According to DFT (r2SCAN), Al interfacial diffusion along the coincidence boundary between Cu(111) and 3C-SiC(111) terminated by Si (near-coincidence 13:9 cell, rotated through 13.9°, SiC layer under -1.4% and -1.4% in-plane strain) (remark: this method missed its lab check; an idealized interface) has a substitutional aluminum energy relative to the most stable aluminum state there of 0.00 eV and a substitutional aluminum–copper vacancy pair energy relative to the most stable aluminum state there of 0.89 eV.